Calculated properties

Compound  Symmetry  System  Theory  Result
titanium disulfide (TiS2)  -  substitutional Nb impurity at the Ti site (Nb_Ti) in a sheet, substituted fraction x = 1/12  PBEsol  a 3.347 Å; thickness t measured between outermost atomic centres 2.902 Å; average distance from the dopant site to its 6 nearest neighbors 2.438 Å; relative variation of the area per atom -0.175 %
Al6Ge5  R-3c  -  r2SCAN  a 11.46 Å; c-axis length 11.68 Å
BaCoSi2  Pmmn  -  r2SCAN  a 3.874 Å; lattice parameter b 6.452 Å; c-axis length 6.472 Å; theoretical density 5.183 g/cc; avg. NN distance rNN 2.564 Å; smallest interatomic separation 2.320 Å
Mo3VS4Se4  Imm2  -  r2SCAN+rVV10  a 3.243 Å; lattice parameter b 25.18 Å; c-axis length 5.613 Å
LaYAgZn  F-43m  -  r2SCAN  a 7.407 Å; theoretical density 6.556 g/cc; avg. NN distance rNN 3.207 Å; smallest interatomic separation 3.207 Å
tetragonal scheelite BVO  -  substitutional Zn impurity at the Bi site (Zn_Bi), 12.5% Zn doping  r2SCAN  a 5.091 Å; c-axis length 11.57 Å; relative change in volume per atom -1.632 %
La2Rh2In  P4/mbm  -  r2SCAN  a 7.666 Å; c-axis length 3.980 Å; theoretical density 8.497 g/cc; avg. NN distance rNN 2.907 Å; smallest interatomic separation 2.889 Å
Au2Cu2SnBi  I4mm  Ni substituting for Au (next to 1 Au, 4 Bi, 4 Cu and 1 Sn), 1 in 10  r2SCAN  a 4.196 Å; c-axis length 12.88 Å; average distance from the dopant site to its 10 nearest neighbors 2.738 Å; relative change in volume per atom -1.394 %